Simulation summary

At the DFT (PBE) level, arsenopyrite FeAsS (-1.5% (100) biaxial strain) (remark: doubtful) shows a hole mass (harmonic mean over directions) of 0.966 m_e, an energy relative to the unstrained cell of 8.399 meV/atom and a mean in-plane stress, positive in tension of -6.252 GPa.

According to DFT (PBEsol), FeNiO2 in #12 (under uniaxial strain of -0.75% in the [010] direction) has a theoretical band gap of 0.00 eV.

According to PET-OMat-S (machine-learned potential), GaAl5P3As3 in Cm (remark: without LO-TO splitting) has a highest zone-center phonon frequency of 417 cm-1.

According to PBE+U, BeZnS2 in #160 (+3% (0001) biaxial strain) has a hole mass (harmonic mean over directions) of 0.558 m_e, an energy relative to the unstrained cell of 14.68 meV/atom and a mean in-plane stress, positive in tension of 4.512 GPa.